crystal  symmetry  case  theory  remark  result
ScGe2SbSe5  Cm, no. 8  -  optB88-vdW  -  lowest zone-centre optic mode frequency (negative when imaginary) -53.47 cm^-1
Pd8Ga  I4/mmm, no. 139  -  PET-OMat-S (machine-learned potential)  -  atomic volume 15.2 Å³ per atom
YAgSe2  C2/m, no. 12  +1% (010) biaxial strain  DFT (r2SCAN)  without LO-TO splitting  top zone-centre optical mode 201 cm^-1
Zr4CuGa  I422, no. 97  -  DFT-LDA  -  density of electronic states g(E) within roughly 0.2 eV on either side of the Fermi level 1.068 states/eV per atom